First-principles data

Ta3Nb5N6 (Amm2) | vdW-DF-cx (remark: doubtful: it includes the strain energy of another functional's geometry) | E_mix (ref. Nb4N3 and Ta4N3, both I4/mmm) -0.247 meV per atom